Calculated properties

PBEsol gives O grain boundary diffusion along the Σ9 (221)[1-10] symmetric tilt boundary in fcc Cu (remark: the same calculation in r2SCAN missed its lab check) an E_m of interstitial O along [1-10] of 0.13 eV and an E_m of interstitial O along [11-4] of 1.09 eV.
PBEsol gives O diffusion along the Σ19 (116)[1-10] symmetric tilt grain boundary in bcc Mo (remark: the same calculation in r2SCAN missed its lab check) an E_m of interstitial O along [1-10] of 0.69 eV and an E_m of interstitial O along [33-1] of 2.55 eV.
r2SCAN predicts that O diffusion along the Σ9 (114)[1-10] symmetric tilt grain boundary in bcc Nb (remark: this method missed its lab check) has an E_m of interstitial O along [1-10] of 1.08 eV and an E_m of interstitial O along [22-1] of 1.17 eV.
PBEsol gives oxygen interfacial diffusion at the coincidence-lattice interface of Cu(111) against Ru(0001) (coincidence lattice with 13:12 surface cells, θ = 16.1°, ε(Ru) = -2.7%, -2.7%) (remark: the same calculation in r2SCAN missed its lab check; an idealized interface) an E_m of interstitial O along [-101] of 1.05 eV and an E_m of interstitial O along [1-21] of 1.05 eV.
rev-vdW-DF2 gives O diffusion along the coincidence interface of Cu(111) with two sheets of graphene (12:13 surface unit cell match, twist angle 16.1°, graphene strain -1.5% and -1.5%) (remark: the same calculation in r2SCAN missed its lab check; an idealized interface) an E_m of interstitial O along [-101] of 0.39 eV and an E_m of interstitial O along [1-21] of 0.39 eV.